cubic lanthana, Cl dopant on an O site (Cl(O)) by r2SCAN with HSE06 band edges (remark: a further charge may be stable; this method missed its lab check) → highest stable charge 1 e, lowest stable charge 0.00 e
single niobium atom substituted into the molybdenum lattice 4.6 Å beneath the (100) face by BEEF-vdW on rescaled rev-vdW-DF2 geometries (remark: the same calculation in rev-vdW-DF2 missed its lab check on pure metals) → substitution energy (Nb taken from solid Nb, Mo returned to solid Mo) -0.21 eV
Pca2_1 Hf0.5Zr0.5O2 (100) slab in vacuum (6 cation layers), polar along c, Hf and Zr alternating plane by plane, 1×2 supercell, clean, 1 Ba replacing Hf and 1 missing O per 51 Å² cell, dopants placed in the surface cation layer of the face that had the lower vacuum level prior to doping by r2SCAN+rVV10 (remark: this method missed its lab check) → segregation energy from the film's middle (negative if favorable) -2.837 eV per Ba
bixbyite In2O3 (space group Ia-3), Ga on In's site next to interstitial F, charge 0, spin 1/2, on the In site with 6 O at a mean 2.18 Å, about C1 symmetry, nucleus: O with 1 Ga at 1.95 Å and 2 In at 2.24 to 2.32 Å, with the most spin by PBEsol on HSE06 geometries → isotropic ¹⁷O hyperfine coupling a -30.1 MHz, axial ¹⁷O hyperfine coupling b (A∥ = a + 2b) -101 MHz, quadrupole coupling eQVzz/h of ¹⁷O -8.82 MHz, net spin on the atom (in its Voronoi cell) 0.669 electrons
wurtzite ZnO (space group P63mc), Li on Zn's site next to a vacancy of Zn, charge -1, spin 1, about C1 symmetry, nucleus: Zn with 4 O at 1.95 to 1.97 Å, 1.97 Å from the atom with the most spin, the lower in isotropic coupling's size of 2 such by DD-PBE0 on HSE06 geometries (remark: the isotropic part lacks core polarization) → isotropic ⁶⁷Zn hyperfine coupling a -10.2 MHz, axial ⁶⁷Zn hyperfine coupling b (A∥ = a + 2b) 1.10 MHz
4H-SiC (11-20), clean, surface C atom (bonded to H and 3 Si; level with the adsorbate-free surface's top heavy atom) beside reacted acetylacetone (enol) (split into C5H7O2 (on C and Si) and H (on C)), 0.93 nm⁻² coverage by r2SCAN ΔSCF on r2SCAN+rVV10 geometries (remark: other products may be lower) → core-level C 1s binding energy (from the vacuum level of the adsorbate-free surface, calibrated to one measured line) 288.55 eV, core-level C 1s binding-energy shift (relative to the substrate's own line) 0.75 eV, initial-state part of the C 1s shift (relative to the substrate's own line) 0.49 eV, final-state (screening) part of the C 1s shift (relative to the substrate's own line) 0.26 eV
YF3(010) with a single extra YF3 formula unit, reaction Y* + 3 F* + 2 SiCl4(g) → YFCl2(g) + 2 SiFCl3(g) at the added Y atom (originally bonded to 6 F), 1.66 nm² surface cell by HSE06-D3(BJ)//r2SCAN+rVV10 (remark: r2SCAN+rVV10 missed its lab check on which materials etch) → overall reaction energy per atom removed 2.39 eV
solution-phase reaction H3PO4 + Zr(OH)(OSiH3)3 → Zr(OH)(OSiH3)2(OP(O)(OH)2) + SiH3(OH) (solvent: water), 1 mol dm⁻³ in pure water, undissociated forms, no explicit solvent by LC-ωPBE-D3(BJ)/SMD//B3LYP-D4 (remark: checked against only a few measurements) → Gibbs energy of reaction at 25 °C -5.7 kJ/mol
amorphous SiO2 bearing F, in a rearranged configuration, one impact of a neutral 5 eV O atom, impinging along the normal, aimed 0.1 Å from the highest Si, with the line 0.89 Å from an F atom 0.8 Å over the top and 0.10 Å from an Si atom 0.4 Å under the top, surface at 0 K, depths below the host's highest atom (above it negative) by r2SCAN molecular dynamics (remark: one trajectory, not a mean; a learned potential made the glass) → depth of the projectile (at 1.2 fs) -3.55 Å, depth of the projectile (at 9.3 fs) -2.92 Å, depth of the projectile (at 17.7 fs) -2.30 Å, depth of the projectile (at 21.9 fs) -2.04 Å, depth of the projectile (at 30.7 fs) -1.64 Å, depth of the projectile (at 45 fs) -1.15 Å
outward nitrogen transport at the (110)-oriented niobium surface, 1.6 N/nm², most stable site at 2.15–4.3 Å depth → most stable site at depth ≤ 2.15 Å by rev-vdW-DF2 + harmonic transition-state theory (remark: this method missed its lab check) → log10 of the rate constant in s⁻¹ (200 °C) -6.9, log10 of the rate constant in s⁻¹ (300 °C) -3.4, log10 of the rate constant in s⁻¹ (400 °C) -0.9
the aqueous cleavage of the Si-N bond of Si(NH2)3-NH2 (a cluster model of silicon nitride) by HF, 4 further explicit waters, etchant at 1 mol/L, associative path by ωB97M-V/C-PCM//B3LYP-D4 (remark: this method missed its lab check) → Gibbs energy of the reactant complex relative to the separated reactants (25 °C) 10.7 kJ/mol, Gibbs energy of the first transition state relative to the separated reactants (Si-F forms, 25 °C) 23.1 kJ/mol, Gibbs energy of the intermediate relative to the separated reactants (adduct, 25 °C) -34.9 kJ/mol, Gibbs energy of the second transition state relative to the separated reactants (Si-N breaks, 25 °C) -16.2 kJ/mol, Gibbs energy of the product complex relative to the separated reactants (25 °C) -85.9 kJ/mol
amorphous phase of In-Ga-Zn-O with 3:1:1 cation stoichiometry, Zn atom (bonded to 6 O at 2.00 to 2.39 Å), non-defective cell, melt-quench realization 8 by r2SCAN (remark: such values missed their lab check; a learned potential made the glass) → quadrupole coupling C_Q of ⁶⁷Zn -17.2 MHz, field-gradient asymmetry η 0.57
amorphous phase of In-Ga-Zn-O with 1:4:1 cation stoichiometry, O atom (bonded to 1 In and 3 Ga; 3.76 Å from the defect) at an O vacancy with one H 2.6 Å away (charge -1; as H on metal; the missing O was bonded to 1 In and 2 Ga; the metals nearest to the vacant site are Ga at 1.4 Å, In at 1.9 Å, Ga at 2.1 Å, Zn at 3.1 Å and Ga at 3.4 Å) by LAK on r2SCAN geometries (remark: such values missed their lab check; a learned potential made the glass; metals trap two of the electrons, and in HSE06 such forms are almost never as stable as charge +1) → quadrupole coupling C_Q of ¹⁷O -2.21 MHz
wurtzite GaN (space group P63mc), In on Ga's site next to a vacancy of N, in its lowest form at each charge by r2SCAN (remark: not checked against measurements) → relaxation volume (charge +1, Fermi level at the valence band top) 4.8 Å³, relaxation volume (charge +1, Fermi level at the conduction band bottom) 10.5 Å³, slope of the formation energy with tensile biaxial strain in the (001) plane (charge +1, Fermi level at the valence band top) -98 meV/%, slope of the formation energy with tensile strain under uniaxial stress along [100] (charge +1, Fermi level at the valence band top, minimum over orientations) -56 meV/%, slope of the formation energy with tensile strain under uniaxial stress along [100] (charge +1, Fermi level at the valence band top, maximum over orientations) -21 meV/%
Si0.5Ge0.5(100)-(2×1), with one H on each dimer atom, etch step (*Si)2(*SiH)Ge(OH) + H2O(g) + H2O(g) → (*Si)2Ge(OH)2 + *SiH2 + H2O(g) (H2O breaking the Ge-Si dimer bond, with a second H2O as the proton's relay), at the Ge that starts bonded to O at 1.81, Si at 2.40, Si at 2.41 and Si at 2.46 Å, whose 2.46 Å bond breaks, 1.22 nm² cell by HSE06-D3(BJ)//r2SCAN+rVV10 (remark: its k-points omit Γ, so the gap may be too wide; one random arrangement of the alloy; the saddle may be that of another motion) → calculated gap of the thin slab with its surface states (at the transition state) 1.95 eV
tantalum mononitride (TaN) (space group Fm-3m), substrate-free layer, 1.14 nm thick, parallel to the (111) plane, 9 atomic planes thick, tantalum outermost on each side by PBEsol on rescaled r2SCAN geometries → density of states at the Fermi level 0.433 states/(eV atom)
Pt_5 cluster on the clean RuO2(110) surface, no reaction with the surface by r2SCAN+rVV10 (remark: this method missed its lab check; the slab's magnetism may be an artefact) → energy of the heaped or upright form less the flat-lying form -0.81 eV
hafnon (hafnium orthosilicate), defect pair of a Si-on-Hf antisite defect and a Si-on-Hf antisite defect (Si(Hf)–Si(Hf)), charge +2, spin 1, about C1 symmetry, nucleus: Si with 4 O at 1.60 to 1.68 Å, part of the defect, 3.99 Å from the atom with the most spin by PBEsol on HSE06 geometries → net spin on the atom (in its Voronoi cell) 0.000 electrons
sapphire (aluminum oxide), defect pair of a C dopant on an O site and a Ga dopant on an Al site (C(O)–Ga(Al)), ground-state configuration in each charge state by DD-r2SCAN (remark: the supercell may bias an open shell's anisotropy; not checked against measurements) → lowest principal value of the elastic dipole (positive if it expands the crystal) (charge -1, Fermi level at the valence band top) 7.8 eV, middle principal value of the elastic dipole (positive if it expands the crystal) (charge -1, Fermi level at the valence band top) 19.8 eV, highest principal value of the elastic dipole (positive if it expands the crystal) (charge -1, Fermi level at the valence band top) 21.9 eV
RhCl(CO) adsorbed on Si-terminated MnP-type RhSi(011) (axes b < a < c) precovered with 15.2 Si per nm², 1.58 nm² cell by rev-vdW-DF2 (remark: an adsorbed state may be short-lived) → net Bader charge on the adsorbate -1.20 e, work function change on adsorption 0.19 eV, highest harmonic wavenumber of the adsorbate 1987 cm-1
bare β-Ga2O3(010), C atom (in C4H10Ga; bonded to 3 H and C; 3.0 Å above the adsorbate-free surface's top heavy atom) of reacted GaEt3 (split into C4H10Ga (on O) and C2H5 (on Ga)), coverage 0.73 per nm² by PBEsol ΔSCF on r2SCAN+rVV10 geometries (remark: its lab check passed, but had no case like this; the surface is metastable, as it has a lower form; other products may be lower) → core-level C 1s binding energy (from the vacuum level of the adsorbate-free surface, calibrated to one measured line) 290.71 eV
Br/Ru(10-10) with 1.1 Br atoms nm⁻² adsorbed on the originally clean surface, reaction HBr(g) → Br(surface) + 1/2 H2(g), 0.92 nm² surface cell by r2SCAN+rVV10 (remark: this method missed its lab check; r2SCAN+rVV10's magnetism here may be an artefact) → mean reaction energy (from zero up to this coverage) -2.17 eV
aqueous-phase [Ce(C5H7O2)2(H2O)4]+, square antiprismatic, doublet, ligand bound by 4 carbonyl O; ligand, in any protonation state: acetylacetonate by B3LYP-D4/C-PCM with no outer waters → highest harmonic wavenumber 3841 cm-1
ferroelectric orthorhombic hafnia, defect pair of a C dopant on an O site and a Mg dopant on a Hf site (C(O)–Mg(Hf)), charge +2, at a 3-fold site of O, C1 symmetry, local vibrational mode: the 2nd highest of 3, mainly a stretch of O-C by r2SCAN → share of the mode's kinetic energy (on the defect's C) 0.66, share of the mode's kinetic energy (on an O 1.32 Å from the defect's C) 0.29, share of the mode's kinetic energy (on an O 1.30 Å from the defect's C) 0.04
non-crystalline Ga-Zn oxide of metal composition Ga:Zn = 2:1, 13 O atoms (those within 4 Å of the defect) at an O vacancy (charge 0; the missing O was bonded to 3 Ga; nearest metals Ga at 1.5 Å, Ga at 1.9 Å, Ga at 2.2 Å, Ga at 3.1 Å and Zn at 3.4 Å) by r2SCAN (remark: not checked against measurements; a learned potential made the glass; includes a lasting rearrangement of the glass) → mean initial-state O 1s binding-energy shift (relative to the same atoms without the defect) -0.18 eV
Sr5Sn4O13 member of the Ruddlesden-Popper homologous series, zero stress, Cmc2_1, axes of the ideal Ruddlesden-Popper cell with a ≤ b, single-domain, 0 K, clamped strain by r2SCAN+rVV10 with PBEsol's Born charges and ε∞ (remark: not checked against measurements) → lowest principal static permittivity 13.9, middle principal static permittivity 14.8, highest principal static permittivity 18.8
H-passivated Si(100)-2×1 surface made up of H–Si–Si–H dimers, band of the C-C stretch of CH bonded to two C and Ru (mixed with the bend of CH bonded to two C and Ru; the higher in wavenumber of 2 such; 2 modes per cell) at the reacting site after the step Si-H* + RuCp2 → Si-Ru(C5H5)* + CpH, cell area 1.2 nm² by rev-vdW-DF2 (remark: not checked against measurements; the product may have lower forms) → infrared intensity (per cell, field normal to the surface) 1.5 km/mol
Ir(111) slab with a p(2×2) array of O adatoms in threefold fcc positions (¼ monolayer), surface Ir atom (bonded to H and 9 Ir; 1.2 Å below the adsorbate-free surface's top heavy atom) beside intact adsorbed AlH3(NMe3), 0.98 nm⁻² coverage by RPBE ΔSCF on r2SCAN+rVV10 geometries (remark: its lab check passed, but had no case like this; at best metastable, as a reacted form is lower) → core-level Ir 4f7/2 binding energy (from the Fermi level, calibrated to one measured line) 60.20 eV, core-level Ir 4f7/2 binding-energy shift (relative to the substrate's own line) -0.61 eV
non-crystalline In-Ga oxide of metal composition In:Ga = 1:5, Ga atom (with a share of the trapped electrons; neighbours O at 1.92, 1.92 and 1.97 Å; nearest metal Ga at 2.50 Å; 1.87 Å from the defect) at an O vacancy (charge 0; the missing O was bonded to 4 Ga; nearest metals Ga at 1.9 Å, Ga at 1.9 Å, Ga at 2.4 Å, Ga at 2.8 Å and Ga at 3.1 Å) by LAK on r2SCAN geometries (remark: such values missed their lab check; a learned potential made the glass; includes a lasting rearrangement of the glass) → quadrupole coupling C_Q of ⁷¹Ga -28.3 MHz, field-gradient asymmetry η 0.74
one ruthenium atom incorporated on the aluminum sublattice in the outermost plane of the aluminum-terminated (100) face of NiAl by rev-vdW-DF2 (remark: this method missed its lab check on pure metals) → segregation energy (from the like site 5.7 Å deep, negative if this site is favored) -1.19 eV
rhombohedral Sb2Te3 (space group R-3m), Ag on Sb's site by r2SCAN+rVV10 with HSE06 band edges + a hydrogenic model with r2SCAN's band mass (remark: an unsure finite-size correction; spin-orbit coupling matters here, and is left out; less sure for a partly filled d or f shell; this method missed its lab check) → transition level above valence band (0/-1) 0.00 eV, transition level below conduction band (0/-1) 0.43 eV, transition level above valence band (-1/-2) 0.00 eV, transition level below conduction band (-1/-2) 0.43 eV
rhodium aluminide (RhAl) (space group Pm-3m), Pd dopant on a Rh site (Pd(Rh)) by r2SCAN (remark: not checked against measurements) → solution energy (against bulk Pd and bulk Rh) 0.87 eV